Calculated properties

formula & symmetry & case & theory & result \\
\hline
HfMoTc & #63 & - & r2SCAN+rVV10 & rigidity modulus 115 GPa; elastic modulus (E) 294 GPa \\
PaZnGa & P63/mmc & (10-10) surface & r2SCAN & WF 4.44 eV \\